Computed values

Crystal & Space group & System & Theory & Ionization energy [eV] \\
\hline
CdZnO2 & Pna21 & (010) surface, 10.3 Å film & DFT (PBEsol) & 5.93 \\
(100)-oriented Pb4 S1 Te3 surface & C2/m & 21.8-Å-thick slab & r2SCAN meta-GGA & 5.25 \\
Ca3Ag2F8 & P2/m & (100) surface, 6.7 Å film & DFT (PBEsol) & 5.87 \\
BeHgS2 & Pna21 & (100) surface, 9.6 Å film & HSE06 hybrid DFT & 6.63 \\